Simulation summary

DFT-PBEsol predicts that a neutral N interstitial in BC2N [P2221] (under -0.8% of biaxial strain in the (010) plane, 64-atom cell) has a calculated largest eigenvalue gap in the neighborhood of the Fermi level of 0.836 eV and a calculated occupied-unoccupied gap of 0.836 eV. Measurements on undoped BC2N (phase not stated) find a band gap of 2.0 eV.
rev-vdW-DF2 gives neutral selenium on the molybdenum site in WMoSeTe₃ [#156] (simulation box of 24 atoms) an average outward relaxation of the first-neighbor shell around the defect of 0.171 angstrom and a largest displacement of a host atom of 0.243 angstrom.
DFT (LDA) predicts that the PtNiSi₂(100) surface [#31] (6.9 Å thick layer) has a γ_surf of 1.96 J m-2.
WC predicts that a (100)-cut slab of RhGe (thickness t ≈ 9 Å) has a density of states N(E) averaged over approximately EF ± 0.2 eV of 0.671 states/eV per atom.
DFT-PBEsol predicts that the (110) surface of Heusler Ni2MnSn [Fm-3m] (8.4 Å film) has a work function Φ of 4.51 eV.
DFT (LDA) gives the zinc-blende AlN(110) surface (7.8 Å thick layer) an electron affinity χ of 3.47 eV. Experimentally, AlN (wurtzite, P63mc) has an electron affinity of 1.9 eV (298 K).
PBE+D3(BJ) predicts that an isolated sheet of ordered W₀.₅Mo₀.₅S₂ [#59] (2-layer-thick film) has an electron affinity χ of 4.14 eV.
DFT (LDA) predicts that MnPdSi [#189] has an enthalpy of formation of -0.35 eV atom⁻¹.